Computed values

transition-state theory on optB88-vdW//r2SCAN+rVV10 gives the reaction MoOF3* + H2 → MoHF3(OH)* on non-crystalline SiO2 with 4.1 OH nm⁻², on which O-H* + MoOF4 → O-MoOF3* + HF has taken place (A = 1.45 nm², P = 10 Pa) (remark: not checked against measurements; one patch of a glass that a learned potential made; the slab has a lower form; with estimated vibrations) a log10 of the surface reaction rate constant relative to the adsorbed state, k in s⁻¹, T = 250 °C of -13.6.
transition-state theory on optB88-vdW//r2SCAN+rVV10 predicts that the reaction N-H* + SiH3Me → N-SiH2Me* + H2 (SiH3Me = methylsilane) on amorphous Si2N2O (1.7 NH2/nm², 3.4 OH/nm², 3.4 NH/nm²) (A = 1.18 nm², P = 10 Pa) (remark: r2SCAN+rVV10 missed its lab check on sticking probabilities; its edge-sharing tetrahedra may be unusually reactive; one patch of a glass that a learned potential made; the slab has a lower form; with estimated vibrations) has a log10 of the surface reaction rate constant relative to the adsorbed state, k in s⁻¹, T = 250 °C of -3.1.
transition-state theory on ωB97M-V//r2SCAN+rVV10 predicts that the reaction N-H* + Ru(dmbd)(CO)3 → N-Ru(CO)3(dmbd·H)* (Ru(dmbd)(CO)3 = tricarbonyl(2,3-dimethylbutadiene)ruthenium) on AlN(0001) with every outermost Al atom capped, 75% by NH2 and 25% by NH3 (A = 1.00 nm², P = 10 Pa) (remark: r2SCAN+rVV10 missed its lab check on sticking probabilities; the polar slab has an unscreened field; with estimated vibrations) has a log10 of the surface reaction rate constant relative to the adsorbed state, k in s⁻¹, T = 250 °C of -11.7.
transition-state theory on optB88-vdW//r2SCAN+rVV10 predicts that the reaction [C5H4N]* + RuCp2 → C5H5* + [C5H4N]Ru(C5H5)* (RuCp2 = bis(cyclopentadienyl)ruthenium) at a full inhibitor layer of pyridine (bound by pyridine → C5H4N* + ½ H2; 4.7 per nm²) on bare Cu(111) (1.48 nm² cell, gas at 10 Pa) (remark: not checked against measurements; from a constrained structure, not a true saddle; with estimated vibrations) has a log10 of the surface reaction rate constant relative to the adsorbed state, k in s⁻¹, T = 250 °C of -47.1.
transition-state theory on rev-vdW-DF2//r2SCAN+rVV10 predicts that the reaction [C5H7O2]* + Hf(NMe2)4 → NMe2* + [C5H7O2]Hf(NMe2)3 (Hf(NMe2)4 = tetrakis(dimethylamido)hafnium) at a full inhibitor layer of acetylacetone (enol) (bound by Hacac + NH2* → C5H7O2* + NH3; 3.4 per nm²), less one molecule per cell, on non-crystalline Si3N4 with 4.3 surface NH2 and 4.3 surface NH per square nanometer (A = 1.16 nm², P = 10 Pa) (remark: not checked against measurements; from a constrained structure, not a true saddle; its edge-sharing tetrahedra may be unusually reactive; one patch of a glass that a learned potential made; the slab has a lower form; with estimated vibrations) has a log10 of the surface reaction rate constant relative to the adsorbed state, k in s⁻¹, T = 250 °C of -26.8.
transition-state theory on rev-vdW-DF2//r2SCAN+rVV10 gives the reaction O-[C3H9Si]* + Hf(NMe2)4 → O-Hf(NMe2)3* + [C3H9Si]NMe2 (Hf(NMe2)4 = tetrakis(dimethylamido)hafnium) at a full inhibitor layer of (dimethylamino)trimethylsilane (bound by SiMe3(NMe2) + H* → SiC3H9* + C2H7N; 2.5 per nm²), less one molecule per cell, on a-HfO2 with a surface OH coverage of 6.7 per nm² (A = 1.19 nm², P = 10 Pa) (remark: not checked against measurements; from a constrained structure, not a true saddle; one patch of a glass that a learned potential made; other bonds change too; with estimated vibrations) a log10 of the surface reaction rate constant relative to the adsorbed state, k in s⁻¹, T = 250 °C of -8.2.
transition-state theory on optB88-vdW//r2SCAN+rVV10 predicts that the reaction O-H* + Mo(cht)(CO)3 → O-Mo(CO)3(cht·H)* (Mo(cht)(CO)3 = tricarbonyl(cycloheptatriene)molybdenum) on a-Al2O3 with a surface OH coverage of 7.2 per nm² (A = 1.11 nm², P = 10 Pa) (remark: r2SCAN+rVV10 missed its lab check on sticking probabilities; a lower path may exist; one patch of a glass that a learned potential made; the slab has a lower form; with estimated vibrations) has a log10 of the surface reaction rate constant relative to the adsorbed state, k in s⁻¹, T = 250 °C of -0.1.
transition-state theory on optB88-vdW//r2SCAN+rVV10 predicts that the reaction [C5H7O2]* + Ru(chd)(CO)3 → [C5H7O2]Ru(chd)(CO)2* + CO (Ru(chd)(CO)3 = tricarbonyl(1,3-cyclohexadiene)ruthenium) at a full inhibitor layer of acetylacetone (enol) (bound by Hacac → C5H7O2* + ½ H2; 3.4 per nm²), less one molecule per cell, on clean (100) surface of TiN (A = 1.78 nm², P = 10 Pa) (remark: not checked against measurements; from a constrained structure, not a true saddle; its electronic state is in doubt; with estimated vibrations) has a log10 of the surface reaction rate constant relative to the adsorbed state, k in s⁻¹, T = 250 °C of -9.7.
transition-state theory on optB88-vdW//r2SCAN+rVV10 gives the reaction HfCp(NMe2)3 → Hf(C5H5)(NMe2)2* + NMe2* (HfCp(NMe2)3 = (cyclopentadienyl)tris(dimethylamido)hafnium) at a full inhibitor layer of butylamine (bound by BuNH2 → C4H10N* + ½ H2; 6.1 per nm²), less one molecule per cell, on clean W(110) surface (A = 1.48 nm², P = 10 Pa) (remark: not checked against measurements; from a constrained structure, not a true saddle; with estimated vibrations) a log10 of the surface reaction rate constant relative to the adsorbed state, k in s⁻¹, T = 250 °C of -63.7.
transition-state theory on rev-vdW-DF2//r2SCAN+rVV10 gives the reaction Ru(tmm)(CO)3 → C7H5O3Ru* + H* (by C-H scission, and then H2O leaves to the gas; Ru(tmm)(CO)3 = tricarbonyl(trimethylenemethane)ruthenium) at a full inhibitor layer of acetic acid (bound by AcOH + OH* → C2H3O2* + H2O; 5.7 per nm²), less one molecule per cell, on native cobalt oxide, modelled as wurtzite CoO(0001) with 5.7 bridging OH/nm² (A = 1.40 nm², P = 10 Pa) (remark: not checked against measurements; from a constrained structure, not a true saddle; the highest top is that of the by-product's leaving; the true top may be higher; this method nearly closes the oxide's gap; with estimated vibrations) a log10 of the surface reaction rate constant relative to the adsorbed state, k in s⁻¹, T = 250 °C of -4.7.
transition-state theory on optB88-vdW//r2SCAN+rVV10 gives the reaction [C4H9S]* + RuCp2 → C5H5* + [C4H9S]Ru(C5H5) (RuCp2 = bis(cyclopentadienyl)ruthenium) at a full inhibitor layer of butanethiol (bound by BuSH → C4H9S* + ½ H2; 5.7 per nm²), less one molecule per cell, on clean Ru(0001) surface (A = 1.57 nm², P = 10 Pa) (remark: not checked against measurements; from a constrained structure, not a true saddle; includes a rearrangement of the surface; the top may be a constrained point on the way into the layer; with estimated vibrations) a log10 of the surface reaction rate constant relative to the adsorbed state, k in s⁻¹, T = 250 °C of -12.2.
transition-state theory on optB88-vdW//r2SCAN+rVV10 predicts that the reaction [C5H14NSi]* + Ru(EtCp)2 → EtCp* + [C5H14NSi]Ru(EtCp)* (Ru(EtCp)2 = bis(ethylcyclopentadienyl)ruthenium) at a full inhibitor layer of (dimethylamino)trimethylsilane (bound by SiMe3(NMe2) → SiC5H14N* + ½ H2; 2.0 per nm²) on clean Co(0001) surface (A = 1.47 nm², P = 10 Pa) (remark: not checked against measurements; a structure isn't fully relaxed; from a constrained structure, not a true saddle; with estimated vibrations) has a log10 of the surface reaction rate constant relative to the adsorbed state, k in s⁻¹, T = 250 °C of -13.4.
transition-state theory on optB88-vdW//r2SCAN+rVV10 predicts that the reaction SiMe3(NMe2) → SiMe3* + NMe2* (opening one of the surface's Si-Si bonds; SiMe3(NMe2) = (dimethylamino)trimethylsilane) on Si(100)-(2×1) with H-Si-Si-H surface dimers (one H per dimer atom) (A = 1.18 nm², P = 10 Pa) (remark: r2SCAN+rVV10 missed its lab check on sticking probabilities; with estimated vibrations) has a log10 of the surface reaction rate constant relative to the adsorbed state, k in s⁻¹, T = 250 °C of -9.1.
transition-state theory on optB88-vdW//r2SCAN+rVV10 gives the reaction [C2H3O2]* + Hf(NMe2)4 → NMe2* + [C2H3O2]Hf(NMe2)3 (Hf(NMe2)4 = tetrakis(dimethylamido)hafnium) at a full inhibitor layer of acetic acid (bound by AcOH + OH* → C2H3O2* + H2O; 3.4 per nm²) on amorphous WO3 with 4.1 OH per nm² (a model of tungsten's native oxide) (1.46 nm² cell, gas at 10 Pa) (remark: not checked against measurements; from a constrained structure, not a true saddle; may be too low, as electrons probably enter the slab's coarsely sampled conduction band; one patch of a glass that a learned potential made; with estimated vibrations) a log10 of the surface reaction rate constant relative to the adsorbed state, k in s⁻¹, T = 250 °C of -6.2.
transition-state theory on optB88-vdW//r2SCAN+rVV10 gives the reaction HfCl4 → HfCl3* + Cl* at a full inhibitor layer of ethanol (bound by EtOH → C2H5O* + ½ H2; 5.9 per nm²), less one molecule per cell, on clean Mo(110) surface (A = 1.54 nm², P = 10 Pa) (remark: not checked against measurements; from a constrained structure, not a true saddle; its electronic state is in doubt; the inhibitors move aside, over an unknown barrier; the reference layer relaxed to a lower form; the top may be a constrained point on the way into the layer; with estimated vibrations) a log10 of the surface reaction rate constant relative to the adsorbed state, k in s⁻¹, T = 250 °C of 6.5.
transition-state theory on HSE06-D3(BJ)//r2SCAN+rVV10 gives the reaction C6H11* + H2 → C6H12 + H* at a full inhibitor layer of 3-hexyne (bound by hexyne + H* → C6H11*; 2.8 per nm²) on native copper oxide modeled as Cu2O(100) with 5.6 bridging OH nm⁻² (A = 1.43 nm², P = 10 Pa) (remark: r2SCAN+rVV10 missed its lab check on layers' densities and losses; a spin crossing wasn't calculated; with estimated vibrations) a log10 of the surface reaction rate constant relative to the adsorbed state, k in s⁻¹, T = 250 °C of -12.7.
transition-state theory on HSE06-D3(BJ)//r2SCAN+rVV10 predicts that the reaction O-H* + HfCp2Cl2 → O-Hf(C5H5)Cl2* + CpH (with further changes of bonds; HfCp2Cl2 = dichlorobis(cyclopentadienyl)hafnium) on a-TiO2 with a surface OH coverage of 4.1 per nm² (A = 1.46 nm², P = 10 Pa) (remark: r2SCAN+rVV10 missed its lab check on sticking probabilities; one patch of a glass that a learned potential made; with estimated vibrations) has a log10 of the surface reaction rate constant relative to the adsorbed state, k in s⁻¹, T = 250 °C of 5.3.
transition-state theory on HSE06-D3(BJ)//r2SCAN+rVV10 gives the reaction [C2H3O2]* + Hf(NMe2)4 → NMe2* + [C2H3O2]Hf(NMe2)3* (Hf(NMe2)4 = tetrakis(dimethylamido)hafnium) at a full inhibitor layer of acetic acid (bound by AcOH + OH* → C2H3O2* + H2O; 4.1 per nm²), less one molecule per cell, on model native oxide of Mo: a-MoO3, 4.1 OH nm⁻² (A = 1.46 nm², P = 10 Pa) (remark: not checked against measurements; from a constrained structure, not a true saddle; its electronic state is in doubt; one patch of a glass that a learned potential made; the reference layer relaxed to a lower form; with estimated vibrations) a log10 of the surface reaction rate constant relative to the adsorbed state, k in s⁻¹, T = 250 °C of 7.8.
transition-state theory on rev-vdW-DF2//r2SCAN+rVV10 gives the reaction Ge-H* + PH3 → Ge-PH2* + H2 on Ge(100)-(2×1) with H-Ge-Ge-H surface dimers (one H per dimer atom) (A = 1.28 nm², P = 10 Pa) (remark: this method missed its lab check on sticking probabilities; with estimated vibrations) a log10 of the surface reaction rate constant relative to the adsorbed state, k in s⁻¹, T = 250 °C of -5.9.